Computed values

crystal, symmetry, system, functional, remark, formation energy [eV]
In₄PAsSb₂, No. 121, "neutral native P interstitial, 32-atom cell, from the pure elements", PBEsol, doubtful: it includes the strain energy of another functional's geometry, 1.95
BeNa₂GeAs₂, No. 156, "neutral Ge-on-As antisite (next to 3 Ge), 54-atom cell, from the pure elements", PBEsol, -, 1.13
BaYIn2, P4/mmm, "neutral In vacancy, 32-atom cell, from the pure elements", r2SCAN+SOC, doubtful: it includes the strain energy of another functional's geometry, 1.40
PtSr₂I, No. 11, "neutral Sr vacancy (7-fold site), 32-atom cell, from the pure elements", LDA, doubtful: it includes the strain energy of another functional's geometry, 2.65
Al₃MgSr, No. 119, "neutral Sr vacancy, 45-atom cell, from the pure elements", PBEsol, -, 3.11
CuBa₂GeSi₂, No. 69, "neutral Ge-on-Si antisite, 24-atom cell, from the pure elements", r2SCAN, -, -0.19
Cd3Zn2S4Te, Imm2, "neutral Te-on-Zn antisite (next to 4 S), 30-atom cell, from the pure elements", PBEsol, -, 2.96
Ni₅Co₃, No. 25, "neutral Co vacancy (site 3 of 3), 32-atom cell, Co-rich", MACE-MPA-0 (machine-learned potential), -, 1.64
In4GaP3Sb2, I-4m2, "neutral P vacancy (next to 2 Ga and 2 In), 30-atom cell, from the pure elements", SOGGA, doubtful: it includes the strain energy of another functional's geometry, 2.46
La2Ir3PtSn4, P-4m2, "neutral La vacancy, 30-atom cell, from the pure elements", BEEF-vdW, doubtful: it includes the strain energy of another functional's geometry, 3.95
IrSc₃O₆, No. 148, "neutral Ir vacancy (site 2 of 2), 40-atom cell, from the pure elements", LDA, doubtful: it includes the strain energy of another functional's geometry, 1.31
CaKRbH₄, No. 107, "neutral Ca vacancy, 35-atom cell, from the pure elements", r2SCAN, -, 7.24
IrRh₃Ge₄, No. 6, "neutral Ge vacancy (site 3 of 4), 32-atom cell, from the pure elements", r2SCAN, -, 3.11
Mo₂LaRbO₈, No. 126, "neutral Mo vacancy, 24-atom cell, from the pure elements", PBEsol, -, 11.37
Pd₄Nb, No. 87, "neutral Pd vacancy, 40-atom cell, Nb-rich", PBEsol, -, 1.45
Pt5PdGe2Si, Cm, "neutral Pt vacancy (site 2 of 3), 27-atom cell, from the pure elements", MACE-MPA-0 (machine-learned potential), -, 0.62
Ge3SSeTe, P1, "neutral Li interstitial, 36-atom cell, from the pure elements", r2SCAN, -, -0.52
Tl₂YRbCl₆, No. 146, "neutral native Y interstitial, 30-atom cell, from the pure elements", HSE06, doubtful: it includes the strain energy of another functional's geometry, 0.78
Sc6S5, C2/m, "neutral Sc vacancy (site 2 of 2), 33-atom cell, S-rich", HSE06, doubtful: it includes the strain energy of another functional's geometry, -2.18
Rh₂MgSi, No. 123, "neutral Rh-on-Si antisite, 32-atom cell, from the pure elements", PBEsol, -, 2.75
Sn2SSe, R3m, "neutral S-on-Se antisite, 28-atom cell, from the pure elements", LDA, doubtful: it includes the strain energy of another functional's geometry, -0.07
Be12Pd, I4/mmm, "neutral Be vacancy (site 2 of 3), 52-atom cell, Be-rich", HSE06, doubtful: it includes the strain energy of another functional's geometry, 0.35
In2Ga3As4Sb, I-4m2, "neutral As-on-In antisite, 30-atom cell, from the pure elements", PBEsol, -, 1.27
AgCa₂N, No. 63, "neutral native Ag interstitial, 32-atom cell, from the pure elements", PET-MAD-S 1.6 (machine-learned potential), -, 0.29
Ag₂Au₆Ge, No. 65, "neutral Au-on-Ag antisite, 27-atom cell, from the pure elements", optB88-vdW, doubtful: it includes the strain energy of another functional's geometry, 0.09
Cu₄SrAs₂, No. 136, "neutral Sr vacancy, 28-atom cell, from the pure elements", HSE06, doubtful: it includes the strain energy of another functional's geometry, 3.61
IrSr₂Ge, No. 38, "neutral native Ir interstitial, 32-atom cell, from the pure elements", MACE-MPA-0 (machine-learned potential), -, 0.99
Ga4TeS3, P3m1, "neutral Ga vacancy (site 1 of 4), 32-atom cell, from the pure elements", r2SCAN+D3(BJ), -, 3.12
Zn₄PdSc, No. 216, "neutral Pd vacancy, 24-atom cell, from the pure elements", MACE-MPA-0 (machine-learned potential), -, 2.55
SrBaSi, No. 216, "neutral Ba vacancy, 24-atom cell, from the pure elements", r2SCAN+D4, -, 2.48
Sc5Bi4Te, I4/m, "neutral Bi vacancy, 30-atom cell, from the pure elements", SevenNet-l3i5 (machine-learned potential), -, 2.46
Ca3Ir2Ga, R-3c, "neutral Ir interstitial, 24-atom cell, from the pure elements", PET-OMAD-S (machine-learned potential), -, 0.04